Simulation summary

Task: estimate the r2SCAN meta-GGA result for UZrN2 [R-3m].
Answer: magnetic polarization J 0.46 T and Fermi-level spin polarization 11 %

Q: What does r2SCAN meta-GGA give for hexagonal Hf4AuZnN2 [P-6m2]?
A: The DOS at EF is 0.44 per eV per atom.

Q: What does HSE06 hybrid DFT give for 2H-VS2?
A: The calculated Eg is 0.6 eV.

Q: What does HSE06 hybrid DFT give for triclinic Y2MoO4(SeO3)2 [P-1]?
A: The calculated Eg is 4.4 eV.

Q: What does r2SCAN meta-GGA give for tetragonal BaTiRuP2 [I-4m2]?
A: The barium 5p occupation number per atom is 6.0, the centroid of the occupied Ba 5p PDOS (EF = 0) is -13.82 eV, the titanium 3d occupation number per atom is 2.9, the centroid of the occupied Ti 3d PDOS (EF = 0) is -2.27 eV, the ruthenium 4d occupation number per atom is 7.4 and the centroid of the occupied Ru 4d PDOS (EF = 0) is -2.67 eV.

Q: What does r2SCAN meta-GGA give for Rb3Na(BO3)2 [P-3m1]?
A: The formation energy from the elements is -2.0 eV per atom.

Q: What does r2SCAN+U give for triclinic V2O3F3 [P1]?
A: The largest sphere-integrated spin magnetic moment is 0.66 Bohr magnetons.

Task: estimate the r2SCAN meta-GGA result for rhombohedral Ba6Lu2W3O18 [R-3m].
Answer: barium 5p occupation number per atom 5.9, normalized first moment of the occupied Ba 5p projected density of states about the VBM -10.64 eV, lutetium 5d occupation number per atom 1.4, normalized first moment of the occupied Lu 5d projected density of states about the VBM -2.63 eV, lutetium 4f occupation number per atom 14 and normalized first moment of the occupied Lu 4f projected density of states about the VBM -1.55 eV